Cs$_{2}$Eu$_{2}$AsSb [P4mm] by r²SCAN → formation enthalpy -1.0 eV per atom
La3NbO7 [Pnma], +1.2% biaxial strain in the (100) plane by r²SCAN → total energy per atom referenced to zero strain 2.722 meV atom⁻¹, ⟨σ$_{∥}$⟩ (tension positive) 2.373 GPa
NbVZr$_{2}$Ti$_{4}$As$_{4}$ [Amm2] by HSEsol → density of states N(E) averaged over approximately E$_{F}$ ± 0.4 eV 0.419 states/eV per atom, spin polarisation in the vicinity of the Fermi level 6.40 %, largest local magnetic moment (spin contribution) 2.240 Bohr magnetons
Nb16CuPt [Cmmm] by r²SCAN → lattice parameter along the a axis 9.929 angstrom, b lattice parameter 13.80 angstrom, cell length c 4.597 angstrom, ρ 9.203 g/cc, avg. NN distance r$_{NN}$ 2.793 angstrom, minimum first-shell distance around Pt 2.817 angstrom
NbVS$_{2}$Se$_{2}$ [P-3m1], FM ordering by rVV10 → mean atomic volume 20 A^3/atom
LaAuZnBi$_{2}$ [P3m1] by HSEsol → calculated bandgap 0.0 eV
EuCo4P3 [P4/mmm], -1% biaxial strain in the (001) plane by SevenNet-l3i5 (machine-learned potential) → total energy per atom referenced to zero strain 1.794 meV atom⁻¹, ⟨σ$_{∥}$⟩ (tension positive) -2.070 GPa
NaAlSe$_{2}$ [P-3m1] by PBEsol (remark: without LO-TO splitting) → ω$_{max}$(Γ) 383 cm-1
Nb$_{2}$Co$_{3}$Cu [R-3m], ε$_{biax}$ = +2% in the (10-10) plane, all other strains zero by PBEsol → density of states N(E) averaged over approximately E$_{F}$ ± 0.2 eV 1.452 states/eV per atom, total energy per atom referenced to zero strain 16.85 meV atom⁻¹, ⟨σ$_{∥}$⟩ (tension positive) 10.22 GPa
Ba2CaUO6 [Fm-3m] by r²SCAN → mean atomic volume 16 A^3/atom
Cd$_{3}$Hg$_{4}$S$_{3}$Se$_{4}$ [R3m] by optPBE-vdW → calculated bandgap 0.0 eV
MgI$_{2}$ (magnesium iodide), two-dimensional structure by r²SCAN → VBM depth below vacuum 6.8 eV